[r²SCAN] Sn2InFe3 (space group P6/mmm, No. 191): total magnetic moment per atom = 0.00 μB/atom
[LDA] elemental iron (Fe) (space group Fm-3m, No. 225), +2.4% shear strain between [001] and [110]: total magnetic moment per atom = 0.00 μB/atom [expt.: unstrained Fe (cubic): saturation moment per atom = 2.23 μB]
[HSE] Na2ZnMnCl6 (space group R3): total magnetic moment per atom = 0.50 μB/atom
[OFR2] Cu2Ni4Fe (space group C2/m, No. 12): total magnetic moment per atom = 0.69 μB/atom
[GGA-PBEsol] CdTl5Fe (space group Ama2, No. 40): total magnetic moment per atom = 0.38 μB/atom
[AM05] Sn2TiMnLa (space group I-4m2, No. 119) (remark: doubtful): total magnetic moment per atom = 0.39 μB/atom
[revTPSS] Ni3Co2 (space group I4/mmm, No. 139), on the lattice of Rh2Ni3: total magnetic moment per atom = 1.14 μB/atom
[optB88-vdW] manganese aluminium boride MAB phase, -1.2% biaxial strain in the (100) plane: total magnetic moment per atom = 0.09 μB/atom
[r²SCAN] Pt5Co3 (space group Cmmm, No. 65), spins ferromagnetic (remark: doubtful: the run may have ended in a false, metastable or unconverged electronic or spin state): total magnetic moment per atom = 1.04 μB/atom
[GGA-PBEsol] Na2HgMnCl6 (space group R3), spins alternating (10-11) planes: total magnetic moment per atom = 0.00 μB/atom
[TASK] Pd3Mn3Fe (space group P1, No. 1): total magnetic moment per atom = 0.00 μB/atom
[r²SCAN] Hg2Mn2STe3 (space group R3m, No. 160) (remark: not the ground state): total magnetic moment per atom = 1.24 μB/atom
[GGA-PBEsol] BaSrTiRuO6 (space group F-43m), +3% uniaxial strain along [111]: total magnetic moment per atom = 0.20 μB/atom
[vdW-DF-C09] C6H14CuN4O12 (space group P-1, No. 2): total magnetic moment per atom = 0.03 μB/atom
[HSE] Ru4Ag2CuNi5 (space group Cm), Cm order with 33% unlike pairs: total magnetic moment per atom = 1.08 μB/atom
[MS-PBEl] AgRhP2O8 (space group C2/m, No. 12), +3% biaxial strain in the (001) plane: total magnetic moment per atom = 0.06 μB/atom
[PBEsol+SOC] ZnMnLa2As2S2 (space group P-4m2, No. 115), -0.5% biaxial strain in the (100) plane: total magnetic moment per atom = 0.00 μB/atom
[r²SCAN] Co3Cr (space group Pmmm, No. 47): total magnetic moment per atom = 1.34 μB/atom
[GGA-PBEsol] Fe3Co2Mn (space group P-3m1): total magnetic moment per atom = 2.07 μB/atom
[r²SCAN] Rb2AgHoF6 (space group P4/mcc): total magnetic moment per atom = 0.40 μB/atom
[r²SCAN] PuCsCO5 (space group P63/mmc, No. 194): total magnetic moment per atom = 0.38 μB/atom
[r²SCAN] LiLa2FeO6 (space group R-3), -1% biaxial strain in the (11-20) plane (remark: not the ground state): total magnetic moment per atom = 0.30 μB/atom
[r²SCAN] Ni5PdIn2 (space group I4/mmm): total magnetic moment per atom = 0.23 μB/atom
[GGA-PBEsol] Co8Nb (space group I4/mmm, No. 139): total magnetic moment per atom = 1.14 μB/atom
[GGA-PBEsol] FeOsBaO6 (space group P312, No. 149) (remark: doubtful): total magnetic moment per atom = 0.00 μB/atom
[HISS] In3Co2Mn (space group P4/mmm, No. 123) (remark: doubtful: it relaxed to a cell whose proportions differ from the given one's by over 8%): total magnetic moment per atom = 1.38 μB/atom
[r²SCAN] Bi2TiZr3La4Sb2 (space group C2, No. 5) (remark: doubtful): total magnetic moment per atom = 0.37 μB/atom
[GGA-PBEsol] Zn5CdCuO7 (space group R3m, No. 160): total magnetic moment per atom = 0.02 μB/atom
[LAK] Fe2Nb (space group Fd-3m, No. 227), spins ferromagnetic: total magnetic moment per atom = 1.53 μB/atom
[r2SCAN+rVV10] Al2Cu6CoAg3 (space group Cm, No. 8): total magnetic moment per atom = 0.16 μB/atom
[LDA] AgCo (space group R-3m, No. 166): total magnetic moment per atom = 0.83 μB/atom
[GGA-PBEsol] PbCoRuO6 (space group P312, No. 149): total magnetic moment per atom = 0.11 μB/atom